According to r2SCAN meta-GGA, GeNb4S4 (I4/mcm, no. 140) has a mean atomic volume of 28 Å^3/atom.

At the r2SCAN+rVV10 level, Mg2CdBe2Te5 (Cc, no. 9) shows a mean atomic volume of 29 Å^3/atom.

According to r2SCAN meta-GGA, Hf3Zr6N (Cmc21, no. 36) has a mean atomic volume of 21 Å^3/atom.

According to r2SCAN meta-GGA, NiIn16Sn16O55 (P-43m, no. 215) has a mean atomic volume of 12 Å^3/atom.

At the r2SCAN meta-GGA level, Er4WN4 (I4/m) shows a mean atomic volume of 14 Å^3/atom.

According to HSE06 hybrid DFT, YCu2ScTeSe3 (P63mc, no. 186) has a mean atomic volume of 24 Å^3/atom.

According to r2SCAN meta-GGA, BaLaSiO3N (Pnma, no. 62) has a mean atomic volume of 15 Å^3/atom.

At the r2SCAN meta-GGA level, Pb3InRu4O14 (C2, no. 5) shows a mean atomic volume of 12 Å^3/atom.

According to HSE06 hybrid DFT, Cd23PtSe24 (Cm, no. 8) has a mean atomic volume of 24 Å^3/atom.

According to r2SCAN meta-GGA, ThGeO (I41/amd) has a mean atomic volume of 18 Å^3/atom.

At the r2SCAN meta-GGA level, Y3B10Se2 (I4/mmm) (no spin) shows a mean atomic volume of 13 Å^3/atom.

According to r2SCAN+rVV10, V3Si5As (C2) has a mean atomic volume of 13 Å^3/atom.

At the HSE06 hybrid DFT level, Cu3Ga3Si5P8S4 (P1, no. 1) shows a mean atomic volume of 19 Å^3/atom.

At the HSE06 hybrid DFT level, Si32C31 (P-42m, no. 111) shows a mean atomic volume of 10 Å^3/atom.

At the B3LYP level, SrCaZr2O6 (R-3, no. 148) shows a mean atomic volume of 15 Å^3/atom.

According to r2SCAN+rVV10, TaN2H2 (R3m, no. 160) has a mean atomic volume of 9 Å^3/atom.